DFT results

| compound | space group | system | functional | remark | result |
|---|---|---|---|---|---|
| HfTiSi | Pnma | - | HSE06 | - | density of states within about 0.4 eV of the Fermi level 0.595 states/eV per atom |
| CaMgLa2 | P4/mmm | (110) surface, 14.1 Å film | WC | - | work function 2.1 eV |
| tetragonal MgIrGe (100) | P4/nmm | 10.2 Å film | r2SCAN | - | mean distance to the nearest neighbour 2.527 Å; distance between the film's outermost nuclei 9.121 Å; shortest distance between two atoms 2.390 Å |
| orthorhombic CaLa₂Pd | Pnma | - | vdW-DF3-opt1 | - | density of states within about 0.4 eV of the Fermi level 1.134 states/eV per atom |
| Ca2AgAuAs2 | P-6m2 | - | PBEsol | - | energy of formation -0.8 eV per atom |
| orthorhombic MgZn₄S₄Se | Imm2 | gallium dopant on a magnesium site, 1 in 5 | HSE06 | doubtful: the cell isn't fully relaxed | calculated widest gap near the Fermi level 2.241 eV; calculated gap between filled and empty levels 0.371 eV; net spin moment of the cell 1 μB; largest spin moment on one atom 0.273 μB |
| trigonal IrSn | P3̄m1 | lutetium dopant on a tin site, 1 in 18 | optB88-vdW | doubtful: it includes the strain energy of another functional's geometry | substitution energy -1.5 eV |
| tetragonal Co₅Si (110) | P4/mmm | 7.3 Å film | r2SCAN | doubtful: it includes the strain energy of another functional's geometry | surface energy 2.1 J/m² |
| orthorhombic GaIn₅P₃Sb₃ | Pmm2 | - | PBEsol | - | shear modulus (Hill average) 27.22 GPa; Young's modulus (Hill average) 69.93 GPa; highest zone-centre vibration of the computed cell 319.5 cm⁻¹; Poisson's ratio (Hill average) 0.285; Vickers hardness (empirical estimate) 4.110 GPa; longitudinal speed of sound in a polycrystal 4.130 km/s |
| B2 cobalt aluminide | - | lead dopant on an aluminum site, 1 in 16 | r2SCAN+SOC | - | substitution energy 4.1 eV |
| TiAlO3 | Pnma | - | PBEsol+SOC | - | density of states within about 0.4 eV of the Fermi level 0.447 states/eV per atom; largest spin moment on one atom 0.911 μB; largest orbital moment on one atom, in size 0.032 μB |
| MgGaAlSe2STe | P1 | - | HSE06 | - | elastic Debye temperature 252.4 K |